Computed values

Task: estimate the DFT (PBEsol) result for a substitutional fluorine impurity at the nitrogen site (next to 6 Mo) in NbMo$_2$CrN$_4$ [P3m1] (1/16 substitution).
Answer: density of electronic states g(E) within roughly 0.4 eV on either side of the Fermi level 0.554 states/eV per atom

Task: estimate the HSE03 result for W substituting for Ta (next to 12 Pd) in Ta3Pd7Au2 [I4/mmm] (1 in 6).
Answer: density of electronic states g(E) within roughly 0.4 eV on either side of the Fermi level 0.447 states/eV per atom

Task: estimate the r2SCAN meta-GGA result for Ta$_2$V$_6$Pd [Immm].
Answer: density of electronic states g(E) within roughly 0.4 eV on either side of the Fermi level 0.985 states/eV per atom and excess enthalpy over a mechanical mixture of I4/mmm Ta$_8$Pd and I4/mmm V$_8$Pd 16.66 meV per atom

Q: What does v2-sregTM give for EuIrAl$_4$Si$_2$ [P4/mmm]?
A: The density of electronic states g(E) within roughly 0.4 eV on either side of the Fermi level is 0.584 states/eV per atom, the electron spin polarization in an energy window around E$_F$ is 58.26 % and the maximum site-projected spin moment is 6.446 Bohr magnetons.

Task: estimate the r2SCAN meta-GGA result for a neutral aluminum-on-molybdenum antisite in Ti$_3$Mo$_2$Al [P4/mmm] (24-site supercell).
Answer: density of electronic states g(E) within roughly 0.4 eV on either side of the Fermi level 0.874 states/eV per atom

Q: What does r2SCAN meta-GGA give for Ni5Sn3 [Cmmm]?
A: The density of electronic states g(E) within roughly 0.4 eV on either side of the Fermi level is 0.521 states/eV per atom.

Q: What does HSE06 hybrid DFT give for Pd10Au2SbAs [I4/mmm]?
A: The density of electronic states g(E) within roughly 0.4 eV on either side of the Fermi level is 0.323 states/eV per atom.

Task: estimate the DFT (PBEsol) result for a substitutional copper impurity at the gold site (3-fold site) in Sr$_3$Au$_4$Al$_2$ [C2/m] (1/12 substitution).
Answer: density of electronic states g(E) within roughly 0.4 eV on either side of the Fermi level 0.556 states/eV per atom

Q: What does r²SCAN+SOC give for Rh$_2$Al$_5$ [P6$_3$/mmc]?
A: The density of electronic states g(E) within roughly 0.4 eV on either side of the Fermi level is 0.155 states/eV per atom.

Task: estimate the DFT-LDA result for Mg14GaSn [P-6m2].
Answer: density of electronic states g(E) within roughly 0.4 eV on either side of the Fermi level 0.411 states/eV per atom

Task: estimate the r²SCAN+rVV10 result for a substitutional arsenic impurity at the germanium site in YNi$_2$GeP [I4mm] (1/5 substitution).
Answer: density of electronic states g(E) within roughly 0.4 eV on either side of the Fermi level 0.450 states/eV per atom

Q: What does r2SCAN meta-GGA give for a neutral Cu vacancy in ZrNiCuZn [F-43m] (32-atom cell)?
A: The density of electronic states g(E) within roughly 0.4 eV on either side of the Fermi level is 0.689 states/eV per atom.

Task: estimate the DFT (PBEsol) result for a substitutional copper impurity at the manganese site in MgMnSn$_4$ [Fmmm] (1/4 substitution).
Answer: density of electronic states g(E) within roughly 0.4 eV on either side of the Fermi level 0.463 states/eV per atom, electron spin polarization in an energy window around E$_F$ -6.94 %, net magnetic moment of the simulation cell (spin only) 0.337 Bohr magnetons and maximum site-projected spin moment 1.701 Bohr magnetons

Q: What does r²SCAN+SOC give for a neutral Ir-on-Rh antisite in IrRh [Pmmn] (32-atom cell)?
A: The density of electronic states g(E) within roughly 0.4 eV on either side of the Fermi level is 1.048 states/eV per atom.

Q: What does HSEsol+SOC give for Ga substituting for W (10-fold site) in NbWS3Te [Pmm2] (1 in 4)?
A: The density of electronic states g(E) within roughly 0.4 eV on either side of the Fermi level is 0.215 states/eV per atom.

Task: estimate the HLE17 result for a substitutional tungsten impurity at the titanium site (next to 4 Co, 1 Ir and 9 Ti) in Ti$_4$IrCo [P4/mmm] (1/16 substitution) (remark: doubtful).
Answer: density of electronic states g(E) within roughly 0.4 eV on either side of the Fermi level 0.776 states/eV per atom, electron spin polarization in an energy window around E$_F$ 8.36 %, net magnetic moment of the simulation cell (spin only) 2.21 Bohr magnetons and maximum site-projected spin moment 1.358 Bohr magnetons